First-principles data

Within r2SCAN-D4//ωB97X-D3(BJ), gaseous LuCl3 (name: lutetium trichloride) (remark: not checked against measurements) is found to have a vertical ionization potential of 10.70 eV, an IP_ad of 10.51 eV, an EA_vert of 1.56 eV, an EA (adiabatic) of 1.61 eV and a first VDE of the corresponding monoanion of 1.81 eV.

Within PBEsol, a single NbOBr₂ sheet adopting the NbOI₂ crystal structure (at -2% strain along the halogen-bridged axis with the other axis held, uniform polarization reversal at fixed lattice) (remark: not checked against measurements) is found to have a switching barrier of 12.47 meV per 8-atom cell.

the elementary step cyclo[CCCH₂CH₂CHCHCH₂CH]* + O* -> cyclo[CCCH₂CH₂CCHCH₂CH]* + OH* on the Ru(0001) surface was studied in harmonic transition-state theory on RPBE//rev-vdW-DF2, where its 200 °C forward rate constant per site at unit coverages, log10(k/s⁻¹) equals -1.2, its 300 °C forward rate constant per site at unit coverages, log10(k/s⁻¹) equals 1.4, its 400 °C forward rate constant per site at unit coverages, log10(k/s⁻¹) equals 3.2 and its log10 of the reverse rate constant in s⁻¹ at 300 °C, per site at unit coverages equals 5.6.

Within a collision-limit estimate on PBE0-D3(BJ), the gas-phase reaction [Mg(NCO)2]2 → 2 Mg(NCO)2 (remark: not checked against measurements) is found to have an upper limit of log10 k∞ (k∞ in s⁻¹) at 200 °C of -5.2, an upper limit of log10 k∞ (k∞ in s⁻¹) at 300 °C of -1.3 and an upper limit of log10 k∞ (k∞ in s⁻¹) at 400 °C of 1.5.

Within HSE06-D3//r2SCAN+rVV10, GaMe3 adsorbed on hydroxylated monoclinic HfO2(-111), with 2.3 terminal OH and 2.3 bridging OH per nm² (coverage 0.76 per nm², intact) (remark: not checked against measurements) is found to have an E_slab+ads − E_slab − E_ads,free of -1.36 eV.

Within r2SCAN + Boltzmann transport with electron-phonon scattering, C15 HfMo₂ (remark: this method missed its lab check) is found to have a resistivity due to electron-phonon scattering at 295 K of 11.9 μΩ cm and an electron mean free path λ at 295 K, from the ρλ product and the phonon-limited resistivity of 10.1 nm.

Within rev-vdW-DF2, a 5-atom Pt cluster on bare β-Si₃N₄(0001) (lowest form found, unreacted with the surface) (remark: the same calculation in r2SCAN+rVV10 missed its lab check; the program warned about an electronic state; the surface is metastable, as it has a lower form) is found to have an Eb = (E_slab + n E_atom − E_cluster/slab)/n of 5.53 eV.

A C atom (in C2H6AlO; bonded to 2 H, C and Al) of the adsorbed product of the step O-AlEt2* + H2O → O-AlEt(OH)* + C2H6 (earlier: AlEt3 monomer binds at O-H and loses Et as C2H6) on α-cristobalite SiO₂(101) surface with 4.9 single silanol groups per nm² (coverage 0.61 per nm²) was studied in HSE06 ΔSCF on r2SCAN+rVV10 geometries (remark: its lab check passed, but had no case like this; the product may have lower forms), where its binding energy Eb of the carbon 1s level with respect to the vacuum level of the surface without adsorbates (calibrated to one measured line) equals 289.13 eV.